At the HISS level, In vacancy with added H near the amorphous HfO2/amorphous In2O3 interface (0.8 Å deep in a-In2O3, measured from interface 1) (remark: one site in one model; includes a wider rearrangement of the stack; not checked against measurements) shows a passivation reaction energy (negative if exothermic) exchanging atoms with H2 molecules (Fermi level at mid-gap of amorphous In2O3) of -2.50 eV.
According to HSE, a complex of a Ga vacancy and 2 added H near the a-Al2O3/a-InGaZnO4 interface (2.2 Å deep in a-InGaZnO4, measured from interface 1) (remark: one site in one model; includes a wider rearrangement of the stack; not checked against measurements) has a passivation reaction energy (negative if exothermic) exchanging atoms with H2 molecules (Fermi level at mid-gap of amorphous InGaZnO4) of -4.09 eV.
According to HSE, B on Si's site with added H near the interface of pseudomorphic Si0.75Ge0.25 on Si(001) (0.7 Å into the Si from interface 1) (remark: one site in one model; not checked against measurements) has a passivation reaction energy (negative if exothermic) exchanging atoms with H2 molecules (Fermi level at mid-gap of Si0.75Ge0.25) of 0.71 eV.
At the r²SCAN level, H-containing S_Si complex near the SiO2/Si(001) interface (model no. 3) (depth in Si = 3.7 Å, relative to interface 1) (remark: one site in one model; not checked against measurements) shows a passivation reaction energy (negative if exothermic) exchanging atoms with H2 molecules (Fermi level at mid-gap of Si) of -0.58 eV.